r2SCAN run on YNi2Si2 (space group I4/mmm) finished: mean Bader charge (Y) = 1.74 e, mean Bader charge (Ni) = -0.63 e, mean Bader charge (Si) = -0.24 e
r²SCAN+rVV10 run on potassium niobium arsenide (K7NbAs4) (space group Pmn21) finished: mean electron mass = 3.80 electron masses
r2SCAN run on double perovskite Ca2MgIrO6 finished: quadrupole coupling size (Mg) = 1.53 MHz, highest NQR line (Mg) = 0.427 MHz
r²SCAN+rVV10 run on plutonium ditelluride (space group P4/nmm) finished: mean interband ε2 from 800 to 2500 nm = 12
r²SCAN+rVV10 run on TiTaF (space group Cm) finished: reflectance (450 nm) = 50 %, reflectance (550 nm) = 46 %, reflectance (633 nm) = 45 %, reflectance (650 nm) = 46 %
r²SCAN+rVV10 shifted to the HSE06 gap run on C13H21Cl2FN2Pd (space group P-1) finished: onset of direct absorption at 1 per μm = 4.60 eV, calculated onset above band gap = 0.04 eV, onset of direct absorption at 10 per μm = 4.81 eV, direct absorption at 589 nm = 0.00 per μm, efficiency of an ideal solar cell 0.5 μm thick by direct absorption = 0.0 %
r²SCAN+rVV10 run on C28H20CuN6O8S2 (space group P-1) finished: volume = 10.7 Å³ per atom
r2SCAN run on Tl3Cu2PdF9 (space group P-3m1) finished: volume = 14.3 Å³ per atom